First-principles data

NbCoCu₄ (F4̄3m, cubic) by PBEsol (remark: without LO-TO splitting) -> highest phonon wavenumber at q = 0 (without LO–TO splitting) 418 cm^-1